Within r²SCAN, copper zinc fluoride (CuZnF5) in P21/c is found to have an elongation of the equilibrium crystal shape of 1.13. hafnium titanium nitride (Hf3TiN2) in Amm2 was studied in r²SCAN, where its elongation of the equilibrium crystal shape equals 1.03, its equilibrium crystal shape (ECS) flatness equals 1.02, its surface area fraction of the dominant form on the equilibrium crystal shape equals 27 %, its Wulff-averaged surface energy equals 2.243 J m⁻², its E_f of a 5 nm nanoparticle equals -1.093 eV per atom and its ECS sphericity equals 0.94. GdCoAl5 intermetallic in P4/mmm was studied in r2SCAN+rVV10, where its elongation of the equilibrium crystal shape equals 1, its equilibrium crystal shape (ECS) flatness equals 1.217, its Wulff-averaged surface energy equals 1.76 J m⁻², its E_f of a 5 nm nanoparticle equals -0.201 eV per atom and its ECS sphericity equals 0.96. hafnium arsenide (Hf3As2) in Pnma was studied in r²SCAN, where its elongation of the equilibrium crystal shape equals 1.07, its equilibrium crystal shape (ECS) flatness equals 1.013, its surface area fraction of the dominant form on the equilibrium crystal shape equals 27 %, its Wulff-averaged surface energy equals 1.60 J m⁻², its E_f of a 5 nm nanoparticle equals -0.777 eV per atom and its ECS sphericity equals 0.95. Na4USe5 in I4/m was studied in r²SCAN, where its elongation of the equilibrium crystal shape equals 1.2, its equilibrium crystal shape (ECS) flatness equals 1, its surface area fraction of the dominant form on the equilibrium crystal shape equals 71 %, its Wulff-averaged surface energy equals 0.26 J m⁻², its E_f of a 5 nm nanoparticle equals -1.247 eV per atom and its ECS sphericity equals 0.80. Within r²SCAN, europium osmium phosphide (EuOs2P2) in I4/mmm is found to have an elongation of the equilibrium crystal shape of 1, an equilibrium crystal shape (ECS) flatness of 1.87, a surface area fraction of the dominant form on the equilibrium crystal shape of 22 %, a Wulff-averaged surface energy of 1.39 J m⁻², an E_f of a 5 nm nanoparticle of -0.585 eV per atom and an ECS sphericity of 0.90. Within optB86b-vdW, cinnabar mercuric telluride is found to have an elongation of the equilibrium crystal shape of 1.167, an equilibrium crystal shape (ECS) flatness of 1, a surface area fraction of the dominant form on the equilibrium crystal shape of 39 %, a Wulff-averaged surface energy of 0.32 J m⁻², an E_f of a 5 nm nanoparticle of 0.004 eV per atom and an ECS sphericity of 0.94. MgFeIr intermetallic in Imma was studied in r²SCAN, where its elongation of the equilibrium crystal shape equals 1.1, its equilibrium crystal shape (ECS) flatness equals 1.091, its surface area fraction of the dominant form on the equilibrium crystal shape equals 26 %, its Wulff-averaged surface energy equals 1.79 J m⁻², its E_f of a 5 nm nanoparticle equals -0.020 eV per atom and its ECS sphericity equals 0.96.